Within DFT (LDA), C6F8O4 [P-1] (remark: doubtful) is found to have an effective mass of electrons of 5.09 m₀.
Within hybrid DFT (HSE06), platinum disulphide (PtS2) [P63mc] (on the lattice of PbS2) is found to have an effective mass of electrons of 0.41 m₀.
In2GaAlS4 [I-4] was studied in TASK, where its effective mass of electrons equals 0.49 m₀.
Ge4H11NO2Te [Pmn21] was studied in TPSS, where its effective mass of electrons equals 1.16 m₀.
Within DFT-PBEsol, Ag2YGaGeO6 [C2] (at 3 GPa) is found to have an effective mass of electrons of 0.49 m₀.
BaSiOSe2 [P212121] was studied in DFT (r2SCAN), where its effective mass of electrons equals 0.64 m₀.
Within r2SCAN+rVV10, H2Ca2O3 [P-3m1] (+1.6% uniaxial strain along [11-20], other dimensions held) is found to have an effective mass of electrons of 0.52 m₀.
Within hybrid DFT (HSE06), InS [Pnnm] (+3% uniaxial strain along [100]) is found to have an effective mass of electrons of 0.57 m₀. Measurements on unstrained InS (orthorhombic, Pnnm) find an electron mass of 0.4 m_e.
SrCdS2O8 [R-3] (on the lattice of SrMgS2O8) was studied in DFT (r2SCAN), where its effective mass of electrons equals 0.60 m₀.
Within HISS, LiNb13O33 [C2/m] (+0.75% shear strain between [100] and [010]) (remark: doubtful: the cells may differ in a second way, such as a distortion that only some of them made, so their differences needn't come from the stated change) is found to have an effective mass of electrons of 0.86 m₀.
C4H10S [P1] was studied in r2SCAN+D3(BJ), where its effective mass of electrons equals 1.07 m₀.
Se2S [P1] (-3.6% biaxial strain in the (001) plane, other dimensions held) was studied in DFT (LDA), where its effective mass of electrons equals 0.38 m₀.
Within DFT (r2SCAN), Ca2HfO4 [I4/mmm] is found to have an effective mass of electrons of 0.53 m₀.
tetragonal calcium titanium trioxide [I4/mcm] (-2.25% uniaxial strain along [001], other dimensions held) was studied in DFT (r2SCAN) (remark: doubtful), where its effective mass of electrons equals 0.79 m₀.
Within LAK, Li2Ti7Nb6O30 [P3] (remark: doubtful) is found to have an effective mass of electrons of 2.02 m₀.
As4Se2S3 [C2/c] (-1.2% uniaxial strain along [100]) was studied in MGGAC, where its effective mass of electrons equals 0.58 m₀.
Cs3MoO3H3 [R3] was studied in hybrid DFT (HSE06), where its effective mass of electrons equals 1.01 m₀.
Within DFT-PBEsol, Be2CuInTe4 [I-42m] is found to have an effective mass of electrons of 0.32 m₀.
Al2CuAgO4 [P-6m2] was studied in DFT (LDA), where its effective mass of electrons equals 0.71 m₀.
Within SOGGA, C4H8N10O8 [P-1] (remark: doubtful) is found to have an effective mass of electrons of 4.68 m₀.
Within DFT (r2SCAN), AlIn2N2P [Imm2] is found to have an effective mass of electrons of 0.09 m₀.
BeCd2SSe2 [Imm2] was studied in LMBJ, where its effective mass of electrons equals 0.23 m₀.
Within DFT (r2SCAN), BaTl2Se2O8 [R-3m] (+1.8% shear strain between [0001] and [11-20]) is found to have an effective mass of electrons of 0.61 m₀.
Within TASK, C10H6F6N2O2 [P-1] (remark: doubtful) is found to have an effective mass of electrons of 2.81 m₀.